First-principles data

vdW-DF-C09 predicts that MgLaScPt2 [F222] has a density of states within about 0.4 eV of the Fermi level of 0.752 states/eV per atom. DFT (LDA) predicts that Mg2LaYNi4Ga4 [C2/m] (remark: doubtful: it includes the strain energy of another functional's geometry) has a formation energy of -0.50 eV/atom. PBEsol+D4 gives ordered Mg0.8Cd0.2Te [R3m] an electron effective mass of 0.15 m_e. HISS+SOC gives C15b MgCu4Sn a calculated band gap of 0.00 eV. DFT (LDA) gives AgCuSn [I4/mmm] (remark: without LO-TO splitting) a highest zone-center phonon of 189 cm-1. HISS+SOC gives Au2CaGeSe2Te2 [C2] (remark: doubtful: the cells may differ in a second way, such as a distortion that only some of them made, so their differences needn't come from the stated change) a calculated band gap of 2.14 eV. DFT-HSE06 predicts that Li3SeH [Pm-3m] has a calculated band gap of 4.51 eV. DFT-HSE06 gives SrSn5 [P6/mmm] a calculated band gap of 0.00 eV. DFT-PBEsol predicts that La3O4Br [P4/mmm] (on the lattice of Ac3O4Br) (remark: without LO-TO splitting) has a highest zone-center phonon of 486 cm-1. PET-OMat-S (machine-learned potential) predicts that Al2SnSe [I-42d] has a bulk modulus of 45 GPa. DFT-r2SCAN gives Cd2MnSe3 [P6_3mc] (on the lattice of Cd2MnS3) (remark: without LO-TO splitting) a highest zone-center phonon of 274 cm-1. DFT-r2SCAN gives W2Ti4C5Si [P3m1] a density of states within about 0.4 eV of the Fermi level of 0.479 states/eV per atom.